HSE06 hybrid DFT predicts that Cr1 Eu2 O6 Sn1 (space group Fm-3m) has a computed bandgap E_g for a single spin orientation of 5.91 eV.
r2SCAN+rVV10 predicts that Br6 La1 Mg1 Tl1 (space group P-31c) has a highest ν_NQR(Br) of 37.8 MHz.
r2SCAN meta-GGA predicts that Mg3RhAg2 (space group P4/mmm) has a ⟨ε_2^inter⟩ (800–2500 nm) of 40.
r2SCAN+U predicts that Cr1 K1 Mo2 O8 (space group P-3m1) has a Cr quadrupolar coupling magnitude of 1.18 MHz, a highest ν_NQR(Cr) of 0.594 MHz, an EFG V_zz (Mo) of 1.41 ×10²¹ V/m², an EFG asymmetry parameter η at the Mo site of 0.03, a Mo quadrupolar coupling magnitude of 0.751 MHz and a highest ν_NQR(Mo) of 0.225 MHz.
r2SCAN+U shifted to the HSE06 gap gives LiCrSi2O6 pyroxene (space group P21/c) a refractive index extrapolated to infinite wavelength of 1.73, a high-frequency relative permittivity of 3.00, an optical constant n at 589 nm of 1.75, a double refraction at long wavelengths of 0.008, a birefringence (λ = 589 nm) of 0.010 and a constringence of 54.
r2SCAN meta-GGA gives Gd2 Hf1 O5 (space group C2/c) a hole eff. mass (10° from [101]) of 2.2 m_e, a hole effective mass along [010] of 2.7 m_e and a hole eff. mass (17° from [10−1]) of 3.1 m_e.
r2SCAN meta-GGA gives BaIrIn (space group C2/m) an elastic stiffness constant C11 of 60.7 GPa, an elastic stiffness constant C12 of 34.6 GPa, an elastic stiffness constant C13 of 20.6 GPa, an elastic stiffness constant C22 of 120 GPa, an elastic stiffness constant C23 of 26.1 GPa and an elastic stiffness constant C33 of 66.9 GPa.
r2SCAN meta-GGA gives La4 Mg3 Rh2 (space group P2/m) a resistivity–mean free path product along the worst axis of 45.5 ×10⁻¹⁶ Ω m².